Calculations on MgCd<sub>2</sub>SSe<sub>2</sub> (Imm2, No. 44) with DFT-PBEsol yield a bulk elastic modulus of 53 GPa.
With DFT-PBEsol, we obtain for CuIn2SbSe2 (I-4m2) (on the lattice of CuIn2AsSe2) a bulk elastic modulus of 76 GPa.
Calculations on K<sub>2</sub>CaHfSe<sub>4</sub> (P2/m, No. 10) with PET-MAD-S 1.6 (machine-learned potential) yield a bulk elastic modulus of 39 GPa.
With BEEF-vdW, we obtain for Pd3Hf (Pm-3m) a bulk elastic modulus of 168 GPa.
With MACE-MPA-0 (machine-learned potential), we obtain for V<sub>8</sub>Cr (I4/mmm, No. 139) a bulk elastic modulus of 204 GPa.
With PET-OMat-S (machine-learned potential), we obtain for AuCdGa<sub>2</sub> (Cmcm, No. 63) a bulk elastic modulus of 59 GPa.
Calculations on Na<sub>2</sub>H<sub>2</sub>Te (C2/c, No. 15) with hybrid DFT (HSE06) yield a bulk elastic modulus of 20 GPa.
Calculations on Sr2CoZnO2S2 (P3m1) with MACE-MPA-0 (machine-learned potential) yield a bulk elastic modulus of 57 GPa.
Calculations on CoPd<sub>2</sub>Cu<sub>4</sub> (R3m, No. 160) with EAM (force field) yield a bulk elastic modulus of 145 GPa.
With PET-OMAD-S (machine-learned potential), we obtain for PbCdSnS3 (P3m1) a bulk elastic modulus of 63 GPa.
Calculations on Sc2PdPt (P4/mmm) with PET-OMat-S (machine-learned potential) yield a bulk elastic modulus of 121 GPa.
With DFT-PBEsol, we obtain for KBa<sub>2</sub>O<sub>6</sub>Br (Fm-3m, No. 225) a bulk elastic modulus of 87 GPa.
With DFT-PBEsol, we obtain for ordered RuSi<sub>0.5</sub>Ge<sub>0.5</sub> (P2<sub>1</sub>, No. 4) a bulk elastic modulus of 212 GPa.
Calculations on CoNi<sub>5</sub>Si<sub>3</sub> (I-4m2, No. 119) (on the lattice of CoPt5Si3) with PET-OMat-S (machine-learned potential) yield a bulk elastic modulus of 55 GPa.
With DFT (r2SCAN), we obtain for CdGeTeO<sub>6</sub> (P312, No. 149) a bulk elastic modulus of 139 GPa.
With PET-OMat-S (machine-learned potential), we obtain for MnRu3Ga4 (P4/mmm) a bulk elastic modulus of 147 GPa.